tarapacaite (K2CrO4) by DFT-r2SCAN → slope of Eg versus pressure -1.9 meV/GPa, theoretical band gap volume deformation potential 0.06 eV, theoretical direct-gap volume deformation potential aV 0.06 eV, bulk modulus 29.8 GPa [measured: bulk modulus 26 GPa]
intermetallic Ca2Au6In3 (Cmmm) by DFT-r2SCAN → interband imaginary permittivity ε″ at 3 eV 4.9, interband imaginary permittivity ε″ at 5 eV 4.4